compound	space group	functional	result
YBi₇Ti₆O₂₄	P1	DFT-r2SCAN	conduction-band effective mass along b 0.87 mₑ; conduction-band effective mass along a 0.92 mₑ
PbSn(AsO4)2	C2/m	DFT-r2SCAN	conduction-band effective mass along b 0.39 mₑ; electron effective mass at 14° from the c axis 0.48 mₑ; m_n* at 14° to the bc-plane normal 0.71 mₑ